DFT results

crystal  case  functional  remark  result
OH/H-terminated Ge(100)-(2×1) (one of each per dimer, all OH on the same side of the dimer row)  band of the torsion of OH bonded to Ge (the higher in wavenumber of 2 such; one mode per cell) at the reacting site after the step O-H* + Hf(NEtMe)4 → O-Hf(NEtMe)3* + HNEtMe, lateral cell size 1.3 nm²  rev-vdW-DF2  not checked against measurements; the product may have lower forms  out-of-plane IR intensity per cell 0.0 km/mol
bare Si(001) slab with the (2×1) reconstruction  band of the Ge-H stretch of GeH bonded to three Si (one mode per cell) at the reacting site after the step AsH3(g) → AsH2* + H* (at neighbouring atoms of two dimers in one row (bare Ge and bare Ge)), lateral cell size 2.4 nm²  r2SCAN+rVV10  not checked against measurements; this method's intensities are noisy on Si and Ge, and weak ones by twofold or more; the product may have lower forms  out-of-plane IR intensity per cell 10 km/mol
Si0.5Ge0.5(100), with OH on each dimer's Si and H on its Ge, on alternate sides of the row  band of the bend of GeH bonded to Ge and two Si (4 modes per cell), lateral cell size 1.2 nm²  PBEsol  not checked against measurements; one random arrangement of the alloy; rough, from few k-points  in-plane IR intensity per cell (x + y) 1000 km/mol
bare Cu(111)  band of the symmetric C-H stretch of CH3 bonded to C (one mode per cell) at the reacting site after the step EtSH → SEt* + H* (EtSH dissociates at a bond to H), 0.9 nm² cell  r2SCAN+rVV10  not checked against measurements; the product may have lower forms  out-of-plane IR intensity per cell 0.2 km/mol